First-principles data

According to SevenNet-0 (machine-learned potential), CaSe3 (Pmm2, No. 25) has a heat of formation of -0.88 eV atom⁻¹.
At the LDA level, cubic zirconium oxide (Fm-3m, No. 225) (remark: doubtful: it includes the strain energy of another functional's geometry) shows a heat of formation of -3.80 eV atom⁻¹. Measurements on ZrO2 (baddeleyite, P21/c) find a formation enthalpy of -258.2 kcal/mol.
At the r2SCAN level, Ta3NbO10 (Pmm2) (remark: doubtful: it includes the strain energy of another functional's geometry) shows a heat of formation of -3.00 eV atom⁻¹.
At the PET-OMat-S (machine-learned potential) level, B2NP (P3m1, No. 156) (remark: doubtful: it includes the strain energy of another functional's geometry) shows a heat of formation of 0.00 eV atom⁻¹.
According to LDA, InGaSb2 (P3m1, No. 156) has a heat of formation of -0.10 eV atom⁻¹.
At the PET-MAD-S 1.6 (machine-learned potential) level, Zr2As3Se (P4mm, No. 99) shows a heat of formation of -1.09 eV atom⁻¹.
According to rev-vdW-DF2, WSnS2Se2 (P3m1, No. 156) has a heat of formation of -0.34 eV atom⁻¹.
According to LDA, Ga2PSb (Ima2, No. 46) (remark: doubtful: it includes the strain energy of another functional's geometry) has a heat of formation of -0.19 eV atom⁻¹.
According to PET-OMat-S (machine-learned potential), SnGePb12 (R3m, No. 160) has a heat of formation of 0.28 eV atom⁻¹.
According to LDA, Hg2FI (I4mm, No. 107) (remark: doubtful: it includes the strain energy of another functional's geometry) has a heat of formation of -0.79 eV atom⁻¹.
According to r2SCAN, NbSiC2 (P3m1) has a heat of formation of -0.08 eV atom⁻¹.
At the PBEsol level, NaLaSi4 (Pmmm) shows a heat of formation of -0.26 eV atom⁻¹.
According to LDA, MgAl2ZrO6 (Imm2, No. 44) (remark: doubtful: it includes the strain energy of another functional's geometry) has a heat of formation of -3.48 eV atom⁻¹.
At the r2SCAN level, PtCuAl (P3m1) (remark: doubtful: it includes the strain energy of another functional's geometry) shows a heat of formation of -0.37 eV atom⁻¹.
According to PBEsol, Ca3TaO4 (Pm-3m, No. 221) has a heat of formation of -2.45 eV atom⁻¹.
At the r2SCAN level, rock-salt tin monophosphide (Fm-3m, No. 225) shows a heat of formation of 0.01 eV atom⁻¹.
According to RPBE, CeNiSn (P63/mmc, No. 194) (remark: doubtful: it includes the strain energy of another functional's geometry) has a heat of formation of -0.51 eV atom⁻¹.
At the MACE-MPA-0 (machine-learned potential) level, NaBiTi2O6 (R3) shows a heat of formation of -2.58 eV atom⁻¹.
At the r2SCAN level, Pt8GeSi3 (Pm, No. 6) (remark: doubtful: it includes the strain energy of another functional's geometry) shows a heat of formation of -0.57 eV atom⁻¹.
According to SevenNet-l3i5 (machine-learned potential), KAg2AsO4 (I-42m, No. 121) has a heat of formation of -1.02 eV atom⁻¹.
At the PBE+D4 level, Zn4SbB3O10 (Cm, No. 8) (remark: doubtful: it includes the strain energy of another functional's geometry) shows a heat of formation of -1.82 eV atom⁻¹.
At the PBEsol level, BaHfPCl (R3m, No. 160) shows a heat of formation of -1.21 eV atom⁻¹.
According to PBE+D3(BJ), AlB2N2P (Cm, No. 8) has a heat of formation of -0.46 eV atom⁻¹.
At the MACE-MPA-0 (machine-learned potential) level, GeSi5C6 (P3m1, No. 156) shows a heat of formation of -0.15 eV atom⁻¹.
According to PET-OMat-S (machine-learned potential), Sn3SSeTe (C2, No. 5) (C2-ordered, unlike-pair fraction 71%) has a heat of formation of -0.36 eV atom⁻¹.
At the PBEsol level, TaNbRu2 (P4mm, No. 99) shows a heat of formation of -0.25 eV atom⁻¹.
According to PBEsol, Sn2GeSi (I212121, No. 24) has a heat of formation of 0.08 eV atom⁻¹.
At the MACE-MPA-0 (machine-learned potential) level, Ir2CoPtAl4 (Cmmm, No. 65) shows a heat of formation of -0.85 eV atom⁻¹.
At the revPBE+D3(BJ) level, PbSi3C2Ge2 (P3m1) shows a heat of formation of 0.57 eV atom⁻¹.
At the PBEsol level, Sn2GeSi3N8 (Pm, No. 6) (remark: doubtful) shows a heat of formation of -0.53 eV atom⁻¹.
According to r2SCAN, TiSi3O8 (C2, No. 5) (remark: doubtful: it includes the strain energy of another functional's geometry) has a heat of formation of -3.07 eV atom⁻¹.
At the PBEsol level, HfWN2 (Ama2) (remark: doubtful: it includes the strain energy of another functional's geometry) shows a heat of formation of -1.12 eV atom⁻¹.